Within r²SCAN, tetragonal AgPt in P4/nmm is found to have an intrinsic resistivity at 300 K of 9.7 μΩ·cm.

Within r²SCAN, orthorhombic NbMo in Imma is found to have an intrinsic resistivity at 300 K of 5.8 μΩ·cm.

Within PBEsol, cubic LuNi4Sn in F-43m is found to have an intrinsic resistivity at 300 K of 40.8 μΩ·cm.

Within r²SCAN, hexagonal V3C2Si in P63/mmc is found to have an intrinsic resistivity at 300 K of 40.6 μΩ·cm.